CaF2 (Fm-3m), P on F's site; DD-RSH-CAM; dNN(P–Ca) at q = -2 2.54 Å; P dopant offset from the lattice site at q = -2 0.69 Å